{"compound": "Cd2HgZn2S5", "space_group": "Cm", "system": "(010) surface, 7.9 Å film", "method": "HSEsol", "E_vac − E_VBM [eV]": 6.6}
{"compound": "tetragonal HfRuPtSi2 (hafnium ruthenium platinum silicide)", "space_group": "I-4m2", "system": "neutral Pt on the Ru site (Pt_Ru), 45-atom cell, from the pure elements", "method": "MACE-MPA-0 (machine-learned potential)", "E_f [eV]": 0.1}
{"compound": "tetragonal Hf-Zr-Mo compound HfZrMo(100)", "space_group": "I4mm", "system": "6.7 Å film", "method": "DFT (r2SCAN)", "remark": "doubtful: the cells may differ in a second way, such as a distortion that only some of them made, so their differences needn't come from the stated change", "surface energy γ [J/m^2]": 2.1}
{"compound": "monoclinic Bi3GaS3Se3", "space_group": "Pm", "method": "r²SCAN+rVV10", "me* [m0]": 0.38}